Calculated properties

Ca3S2Se (Immm) was studied in GGA-PBEsol, where its transverse speed of sound in a polycrystal equals 3.544 km/s and its elastic Debye temperature equals 408.4 K.

Ge3C (Imm2) was studied in LDA, where its transverse speed of sound in a polycrystal equals 2.704 km/s and its elastic Debye temperature equals 354.3 K.